First-principles data

We ran DFT (r2SCAN) on CaCu3Ga2 [P6/mmm, No. 191] and found that its occupation n_3d per Cu atom is 9.7, its mean energy of the filled copper 3d states measured from the Fermi level is -3.39 eV, its occupation n_4s per Ga atom is 1.3, its mean energy of the filled gallium 4s states measured from the Fermi level is -6.86 eV, its occupation n_4p per Ga atom is 2.8 and its mean energy of the filled gallium 4p states measured from the Fermi level is -3.38 eV.
When Y2Ni2B2CN [P4mm, No. 99] is calculated with DFT (r2SCAN), the average Bader volume of Y is 13.0 Å^3, the average Bader volume of Ni is 12.0 Å^3, the average Bader volume of B is 6.6 Å^3, the average Bader volume of C is 16.0 Å^3 and the average Bader volume of N is 14.3 Å^3.
When La2Mg3Co2Al [Cm, No. 8] is calculated with DFT (r2SCAN), the average volume per atom is 21.2 Å^3/atom.
We ran r2SCAN+rVV10 shifted to the HSE06 gap on Sr6BiSb2P [P21/c] and found that its refractive index n (λ → ∞) is 2.84, its ε_∞ is 8.05, its index of refraction at 589 nm is 3.61, its birefringence in the long-wavelength limit is 0.072, its 589 nm birefringence is 0.363 and its threshold energy for direct absorption of 1 per micrometer is 1.40 eV.
When CuMnSb2Se5 [Cmc21, No. 36] is calculated with r2SCAN+rVV10, the average Bader volume of Cu is 13.3 Å^3, the average Bader volume of Mn is 11.7 Å^3, the average Bader volume of Sb is 24.5 Å^3 and the average Bader volume of Se is 28.1 Å^3.
We ran DFT (r2SCAN) on V8AlGe2 [C2/m, No. 12] and found that its vanadium 3d density of states at the Fermi energy per eV per vanadium atom is 0.68, its aluminum 3p density of states at the Fermi energy per eV per aluminum atom is 0.073, its germanium 4s density of states at the Fermi energy per eV per germanium atom is 0.007 and its germanium 4p density of states at the Fermi energy per eV per germanium atom is 0.056.
When TlCaPO4 [P21/m, No. 11] is calculated with r2SCAN+rVV10, the mean Bader charge on thallium atoms is 0.82 e, the mean Bader charge on calcium atoms is 1.63 e, the mean Bader charge on phosphorus atoms is 3.84 e and the mean Bader charge on oxygen atoms is -1.57 e.
We ran DFT (r2SCAN) on Hf3O [P6322, No. 182] and found that its N(E_F) including spin-orbit coupling is 0.54 per eV per atom and its atomisation energy per atom including spin-orbit effects is 6.68 eV per atom.
We ran DFT (r2SCAN) on NiCuAuZn [F-43m, No. 216] and found that its E_form is -0.07 eV per atom.
We ran DFT (r2SCAN) on CaSc2Pd2 [P4/mbm] and found that its density of states at the Fermi energy is 0.76 per eV per atom.
When Sc6MnP2 [P-62m, No. 189] is calculated with DFT (r2SCAN), the mean Bader charge on scandium atoms is 1.26 e, the mean Bader charge on manganese atoms is -3.17 e and the mean Bader charge on phosphorus atoms is -2.20 e.
We ran r2SCAN+rVV10 on CsAgPb2Cl6 [P1] and found that its valence-band separation E_v1 − E_v2 is 0.29 eV.
We ran DFT (r2SCAN) on Sc2IrGa6 [Cmmm] and found that its NN Ga–Ga separation is 2.52 angstrom, its minimum Ir–Ga interatomic distance is 2.57 angstrom and its minimum Sc–Ga interatomic distance is 2.91 angstrom.
When B2 ScIr is calculated with DFT (r2SCAN), the elastic constant C11 is 280 GPa, the elastic constant C12 is 132 GPa and the elastic constant C44 is 91.4 GPa.
We ran DFT (r2SCAN) on HfZr3O8 [P-1, No. 2] and found that its mean Bader charge on hafnium atoms is 2.73 e, its mean Bader charge on zirconium atoms is 2.69 e and its mean Bader charge on oxygen atoms is -1.35 e.
We ran DFT (r2SCAN) on Rh2Ge [Pnma] and found that its reflectance at 450 nm is 54 %, its reflectance at 550 nm is 56 %, its reflectance at 633 nm is 60 % and its reflectance at 650 nm is 60 %.